Simulation summary

Formula	Symmetry	System	Theory	Remark	Result
rhombohedral Bi2Te2Se	R-3m, No. 166	under biaxial strain of -3% in the (0001) plane, other dimensions fixed	GFN1-xTB (tight binding)	-	strain energy 25.06 meV per atom; half-trace of the in-plane stress tensor (compression negative) -5.102 GPa
trigonal Hg2STe	P3m1, No. 156	(0001)-plane biaxial strain: -1%	r2SCAN	-	out-of-plane strain normal to (0001) 0.855 %
monoclinic Si2CGe	Cm, No. 8	(001)-plane biaxial strain: -0.5%	GFN1-xTB (tight binding)	-	D(E) averaged from about 0.2 eV below to about 0.2 eV above EF 0.360 states/eV per atom; strain energy 0.221 meV per atom; half-trace of the in-plane stress tensor (compression negative) -0.552 GPa
monoclinic Y2GeSiO7	Cm, No. 8	-	PBEsol	-	directionally averaged hole effective mass (harmonic mean) 2.916 m₀; Voigt–Reuss–Hill shear modulus 51.80 GPa; Hill-averaged Young's modulus 137.6 GPa
hexagonal palladium silicide Pd2Si	P6_3/mmc, No. 194	-	revTPSS	-	D(E) averaged from about 0.2 eV below to about 0.2 eV above EF 0.445 states/eV per atom
monoclinic hafnium platinum sulfide HfPtS4	P2/m, No. 10	-	LDA	-	directionally averaged hole effective mass (harmonic mean) 0.553 m₀
Bi3SbTe6	R3m	-	PBE+D3(BJ)	-	mean atomic volume 33 Å3/atom
orthorhombic tantalum tungsten nitride TaWN2	Pmm2, No. 25	(010)-plane biaxial strain: +2%	PET-OMat-S (machine-learned potential)	without LO-TO splitting	highest optical phonon frequency at Γ 554 cm^-1
monoclinic indium gallium aluminum antimonide InGaAl2Sb4	Cm, No. 8	uniaxially strained by +1% along [001]	PBEsol	-	longest In–neighbour distance in the first coordination sphere 2.812 Å; average lateral strain -0.270 %
orthorhombic Ge2TeSe	Pmc2_1, No. 26	(001)-plane biaxial strain: +2.4%	rVV10	-	longest Ge–neighbour distance in the first coordination sphere 2.842 Å; out-of-plane strain normal to (001) -1.675 %
orthorhombic intermetallic Mo3Fe3Sn2	Amm2, No. 38	uniaxially strained by +1.2% along [001]	PBEsol	-	a-axis length 4.449 Å; b 5.488 Å; c-axis length 9.984 Å; density 9.440 g/cm^3; mean nearest-neighbor separation 2.592 Å; minimum distance from Sn to its nearest neighbors 2.732 Å
trigonal titanium sulfide TiS2	P-3m1, No. 164	uniaxially strained by +2.4% along [1-100]	AM05	doubtful	D(E) averaged from about 0.2 eV below to about 0.2 eV above EF 0.179 states/eV per atom